DFT results

With LDA, we obtain for La2InFeO6 (R-3) (remark: not the ground state; doubtful: it includes the strain energy of another functional's geometry) an E_form of -2.7 eV/atom.
Calculations on K2O6RuTa (Fm-3m) with r2SCAN (remark: not the ground state) yield an E_form of -2.2 eV/atom.
Calculations on ZrSbSe (Immm) with LDA yield an E_form of -1.0 eV/atom.
With MACE-MPA-0 (machine-learned potential), we obtain for AlCuIrMg (F-43m) an E_form of -0.4 eV/atom.